First-principles data

Calculations on the reaction O-H* + MoO2Cl2 → O-MoO2Cl* + HCl at a full inhibitor layer of trimethoxy(propyl)silane (bound by Si(nPr)(OMe)3 + H* → SiC5H13O2* + CH4O; 2.5 per nm²) on amorphous HfO2 with 6.7 OH/nm² (1.19 nm² cell, gas at 10 Pa) with transition-state theory on HSE06-D3(BJ)//r2SCAN+rVV10 (remark: not checked against measurements; from a constrained structure, not a true saddle; one patch of a glass that a learned potential made; with estimated vibrations) yield a Arrhenius activation energy of the reaction from the adsorbed state (400 °C) of 1.03 eV, a log10 of the rate constant of the reaction from the adsorbed state in s⁻¹ (400 °C) of 4.0 and a log10 of the reaction probability per collision (400 °C) of -9.9. With transition-state theory on r2SCAN+rVV10, we obtain for the reaction Mo(C6H6)2 → C12H11Mo* + H* (by C-H scission) at a full inhibitor layer of butanethiol (bound by BuSH → C4H9* + S* + ½ H2; 2.7 per nm²), less one molecule per cell, on clean W(110) (1.48 nm² cell, gas at 10 Pa) (remark: not checked against measurements; a higher saddle may lie on the way; a spectator ligand has slipped on or left its metal; an unconfirmed saddle; the inhibitors move aside, over an unknown barrier; with estimated vibrations) a Arrhenius activation energy of the reaction from the adsorbed state (250 °C) of 0.52 eV, a log10 of the prefactor of the reaction from the adsorbed state in s⁻¹ (250 °C) of 13.1 and a log10 of the rate constant of the reaction from the adsorbed state in s⁻¹ (250 °C) of 8.1. With transition-state theory on r2SCAN+rVV10, we obtain for the reaction Hf(NMe2)4 → C8H23HfN4* + H* (by C-H scission, on the surface's metal atoms; Hf(NMe2)4 = tetrakis(dimethylamido)hafnium) at a full inhibitor layer of butanethiol (bound by BuSH → C4H9S* + ½ H2; 5.6 per nm²) on bare TiN(100) (1.78 nm² cell, gas at 10 Pa) (remark: not checked against measurements; from a constrained structure, not a true saddle; its electronic state is in doubt; the inhibitors move aside, over an unknown barrier; the reference layer relaxed to a lower form; with estimated vibrations) a Arrhenius activation energy of the reaction from the adsorbed state (250 °C) of 5.36 eV, a log10 of the prefactor of the reaction from the adsorbed state in s⁻¹ (250 °C) of 7.8 and a log10 of the rate constant of the reaction from the adsorbed state in s⁻¹ (250 °C) of -43.8. With transition-state theory on rev-vdW-DF2//r2SCAN+rVV10, we obtain for the reaction Ru(EtCp)2 → C14H17Ru* + H* (by C-H scission; Ru(EtCp)2 = bis(ethylcyclopentadienyl)ruthenium) at a full inhibitor layer of hexanethiol (bound by HexSH → C6H13S* + ½ H2; 6.1 per nm²) on bare Cu(111) (1.48 nm² cell, gas at 10 Pa) (remark: not checked against measurements; a surface atom is drawn up, over an unknown barrier; from a constrained structure, not a true saddle; with estimated vibrations) a Arrhenius activation energy of the reaction from the adsorbed state (250 °C) of 5.83 eV, a log10 of the rate constant of the reaction from the adsorbed state in s⁻¹ (250 °C) of -42.3 and a log10 of the reaction probability per collision (250 °C) of -58.0. Calculations on the reaction [C4H10O2Si]H* + MoCl5 → [C4H10O2Si]MoCl4* + HCl at a full inhibitor layer of butyltrihydroxysilane (bound by Si(nBu)(OH)3 + H* → SiC4H11O2* + H2O; 2.8 per nm²) on amorphous SiO2 with 4.1 OH/nm² (1.45 nm² cell, gas at 10 Pa) with transition-state theory on optB88-vdW//r2SCAN+rVV10 (remark: not checked against measurements; an unconfirmed saddle; one patch of a glass that a learned potential made; the slab has a lower form; with estimated vibrations) yield a Arrhenius activation energy of the reaction from the adsorbed state (400 °C) of 0.96 eV, a log10 of the rate constant of the reaction from the adsorbed state in s⁻¹ (400 °C) of 6.0, a log10 of the reverse rate constant in s⁻¹ (400 °C) of 8.2 and a log10 of the reaction probability per collision (400 °C) of -2.3. With transition-state theory on optB88-vdW//r2SCAN+rVV10, we obtain for the reaction O-H* + HfCl4 → O-HfCl3* + HCl at a full inhibitor layer of 3-hexyne (bound by hexyne + H* → C6H11*; 2.7 per nm²) on amorphous TiO2 with 4.1 OH/nm² (1.46 nm² cell, gas at 10 Pa) (remark: not checked against measurements; a higher saddle may lie on the way; an unconfirmed saddle; one patch of a glass that a learned potential made; the rate leaves out the wait in a deeper state, so may be far too fast; with estimated vibrations) a Arrhenius activation energy of the reaction from the adsorbed state (250 °C) of 0.73 eV, a log10 of the rate constant of the reaction from the adsorbed state in s⁻¹ (250 °C) of 6.1, a log10 of the reverse rate constant in s⁻¹ (250 °C) of 12.7 and a log10 of the reaction probability per collision (250 °C) of 0.0. Calculations on the reaction Ti(NMe2)4 → C8H23N4Ti* + H* (by C-H scission; Ti(NMe2)4 = tetrakis(dimethylamido)titanium) at a full inhibitor layer of aniline (bound by aniline → C6H6N* + ½ H2; 1.9 per nm²) on bare Ru(0001) (1.57 nm² cell, gas at 10 Pa) with transition-state theory on optB88-vdW//r2SCAN+rVV10 (remark: not checked against measurements; with estimated vibrations) yield a Arrhenius activation energy of the reaction from the adsorbed state (250 °C) of 0.63 eV, a log10 of the rate constant of the reaction from the adsorbed state in s⁻¹ (250 °C) of 2.1, a log10 of the reverse rate constant in s⁻¹ (250 °C) of 6.5 and a log10 of the reaction probability per collision (250 °C) of -7.2. With transition-state theory on ωB97M-V//r2SCAN+rVV10, we obtain for the reaction O-H* + Ru(EtCp)2 → O-Ru(EtCp)* + EtCpH (Ru(EtCp)2 = bis(ethylcyclopentadienyl)ruthenium) at a full inhibitor layer of (dimethylamino)trimethylsilane (bound by SiMe3(NMe2) + H* → SiC3H9* + C2H7N; 2.0 per nm²), less one molecule per cell, on β-Si3N4(0001) with 6.0 OH/nm² and 6.0 NH/nm² (1.50 nm² cell, gas at 10 Pa) (remark: not checked against measurements; from a constrained structure, not a true saddle; the slab has a lower form; with estimated vibrations) a Arrhenius activation energy of the reaction from the adsorbed state (250 °C) of 1.62 eV, a log10 of the rate constant of the reaction from the adsorbed state in s⁻¹ (250 °C) of -2.4, a log10 of the reverse rate constant in s⁻¹ (250 °C) of 12.2 and a log10 of the reaction probability per collision (250 °C) of -16.7.